Computed values

Crystal  Space group  Case  Functional  Result
intermetallic CoCuAl₂  #123  -  DFT-PBE  unit-cell edge length a 2.887 Å; lattice parameter c 5.996 Å; volumetric mass density 5.863 g/cc; avg. NN distance r_NN 2.505 Å; separation of the closest pair of atoms 2.475 Å
SnGeO₄  #13  point defect H_{O} (next to 1 Ge and 2 Sn), substituted fraction x = 1/16  DFT (r2SCAN)  unit-cell edge length a 4.610 Å; unit-cell edge length b 5.574 Å; lattice parameter c 4.988 Å; average distance from the impurity site to the 3 nearest atoms 2.092 Å; relative change in mean atomic volume 2.236 %